Calculated properties

r2SCAN predicts that Sr₇Ga₄TiTa₄O₂₄ (P1) has a total magnetic moment per atom of 0.0 Bohr magnetons per atom. r²SCAN+rVV10 gives the (111) face of Sn₃Sb₄ (P-43m) (remark: perhaps lowered by a distortion) a surface energy per unit area of 0.6 J m⁻². r²SCAN+U predicts that La2NiIrO6 (P21/c) has a crystal density of 8.34 g/cm^3 and an E_hull (compound itself excluded from the hull) of -4 meV atom⁻¹. r2SCAN predicts that CoTi₂WN₅ (Cmc2₁) has an atomic volume of 11 A^3/atom.